crystal & space group & method & remark & ΔE_mix vs. I-42d AgGaTe2 and I-42d NaGaTe2 [meV atom⁻¹] \\
\hline
NaAgGa2Te4 & I-4 & SOGGA & doubtful: the cell and its end members may not have kept one structure & 30.99 \\